{"compound": "Cr segregated at the Σ3 (112)[1-10] symmetric tilt grain boundary in fcc Rh", "system": "Γ = 1/0.71 atoms/nm²", "method": "r2SCAN meta-GGA", "remark": "only its sign was checked against measurements", "Rice-Wang change in the work of separation per solute atom (negative if embrittling) (solute at its most stable site on either fracture surface) [eV]": -0.27, "change in the work of separation per area (solute at its most stable site on either fracture surface) [J/m²]": -0.06}
{"compound": "La at the Σ5 (310)[001] symmetric tilt grain boundary in bcc Mo", "system": "one solute atom per 0.78 nm²", "method": "r2SCAN meta-GGA", "remark": "only its sign was checked against measurements", "Rice-Wang change in the work of separation per solute atom (negative if embrittling) (solute at its most stable site on either fracture surface) [eV]": -3.65, "change in the work of separation per area (solute at its most stable site on either fracture surface) [J/m²]": -0.75}
{"compound": "Mn segregant at the N-terminated Ir(111)/WC-type TaN(0001) coincidence interface", "system": "one solute per 1.02 nm² of interface, lattice-matched at 16:13 surface cells with a 13.9° twist, mismatch strain of 2.7% and 2.7% taken up by TaN", "method": "r2SCAN meta-GGA", "remark": "this method missed its lab check; an idealized interface, with no sites tried inside the TaN; the fracture surfaces are metastable", "Rice-Wang change in the work of separation per solute atom (negative if embrittling) (solute on the TaN fracture surface) [eV]": 0.39, "change in the work of separation per area (solute on the TaN fracture surface) [J/m²]": 0.06}
{"compound": "Sn atom at the coherent Ir/Ru interface with Ir(111) ∥ Ru(0001)", "system": "Γ = 1/0.77 atoms/nm², 1:1 interface supercell, twisted by 0°, Ru lattice strained 0.5% and 0.5%", "method": "DFT (PBEsol)", "remark": "the same calculation in r2SCAN missed its lab check; an idealized interface, with no sites tried inside the Ru; the conductor would break within itself first", "Rice-Wang change in the work of separation per solute atom (negative if embrittling) (solute on the Ir fracture surface) [eV]": -2.10}
{"compound": "interstitial O at the coincidence interface of C54 TiSi2(001) with bcc Ta(110)", "system": "one solute atom per 1.18 nm², matched at 6:15 surface cells, rotated by 10.7°, Ta strained by 1.6% and 0.2%, with a the shortest axis and c the longest", "method": "RPBE", "remark": "the same calculation in r2SCAN missed its lab check; an idealized interface, with no sites tried inside the Ta; the conductor would break within itself first", "Rice-Wang change in the work of separation per solute atom (negative if embrittling) (solute on the Ta fracture surface) [eV]": -1.46}
{"compound": "Cu substituting for Ni at the Σ5 (310)[001] symmetric tilt grain boundary in fluorite NiSi2", "system": "one solute atom per 0.92 nm²", "method": "r2SCAN meta-GGA", "remark": "not checked against measurements; the fracture surfaces are metastable; the cut leaves faces that lie above the crystal's plain ones", "Rice-Wang change in the work of separation per solute atom (negative if embrittling) (solute left where the cleavage finds it) [eV]": 0.16, "change in the work of separation per area (solute left where the cleavage finds it) [J/m²]": 0.03, "free-surface segregation energy from a substitutional site in bulk NiSi2 (negative if bound) (solute left where the cleavage finds it) [eV]": -1.29}
{"compound": "interstitial Al at the Σ5 (210)[001] symmetric tilt grain boundary in rock-salt TiN", "system": "one solute atom per 0.80 nm²", "method": "RPBE", "remark": "not checked against measurements", "Rice-Wang change in the work of separation per solute atom (negative if embrittling) (solute at its most stable site on either fracture surface) [eV]": -1.01}
{"compound": "Hf at the Σ13 (320)[001] symmetric tilt grain boundary in fcc Cu", "system": "Γ = 1/0.69 atoms/nm²", "method": "r2SCAN meta-GGA", "remark": "only its sign was checked against measurements", "Rice-Wang change in the work of separation per solute atom (negative if embrittling) (solute at its most stable site on either fracture surface) [eV]": 0.83, "change in the work of separation per area (solute at its most stable site on either fracture surface) [J/m²]": 0.19}
{"compound": "Mg substituting for Al at the Σ3 (111)[1-10] symmetric tilt grain boundary in CsCl-type IrAl", "system": "one solute atom per 0.62 nm²", "method": "RPBE", "remark": "not checked against measurements; the fracture surfaces are metastable", "Rice-Wang change in the work of separation per solute atom (negative if embrittling) (solute at its most stable site on either fracture surface) [eV]": 0.18}
{"compound": "Ti at the Σ13 (510)[001] symmetric tilt grain boundary in fcc Al", "system": "Γ = 1/1.22 atoms/nm²", "method": "r2SCAN meta-GGA", "remark": "only its sign was checked against measurements; may depend on the cell's size", "Rice-Wang change in the work of separation per solute atom (negative if embrittling) (solute at its most stable site on either fracture surface) [eV]": 0.29, "change in the work of separation per area (solute at its most stable site on either fracture surface) [J/m²]": 0.04}
{"compound": "Mn substituting for Al at the coincidence interface of Al-terminated θ-CuAl2(001) with Ti(0001)", "system": "Γ = 1/1.08 atoms/nm², 3:15 interface supercell, twisted by 15°, Ti lattice strained 0.1% and -3.6%", "method": "r2SCAN meta-GGA", "remark": "this method missed its lab check; an idealized interface, with no sites tried inside the Ti; the partner has distorted; the host has moments that may be an artifact; the interface was relaxed in a higher electronic state; the conductor would break within itself first; the fracture surfaces are metastable", "Rice-Wang change in the work of separation per solute atom (negative if embrittling) (solute on the CuAl2 fracture surface) [eV]": 0.17, "change in the work of separation per area (solute on the CuAl2 fracture surface) [J/m²]": 0.03}
{"compound": "Pd-doped (20-21)[1-210] symmetric tilt GB in hcp Ru", "system": "Γ = 1/0.72 atoms/nm²", "method": "r2SCAN meta-GGA", "remark": "only its sign was checked against measurements; the host has moments that may be an artifact", "Rice-Wang change in the work of separation per solute atom (negative if embrittling) (solute left where the cleavage finds it) [eV]": -0.52, "change in the work of separation per area (solute left where the cleavage finds it) [J/m²]": -0.12}
{"compound": "copper on Ni sites in the NiAl(110) / Si-terminated 3C-SiC(111) coincidence interface", "system": "one solute per 1.16 nm² of interface, lattice-matched at 10:14 surface cells with a 10.9° twist, mismatch strain of 1.4% and -0.6% taken up by SiC", "method": "r2SCAN meta-GGA", "remark": "this method missed its lab check; an idealized interface, with no sites tried inside the SiC; includes a transfer of charge that parted faces wouldn't have", "Rice-Wang change in the work of separation per solute atom (negative if embrittling) (solute on the SiC fracture surface) [eV]": 1.01, "change in the work of separation per area (solute on the SiC fracture surface) [J/m²]": 0.14}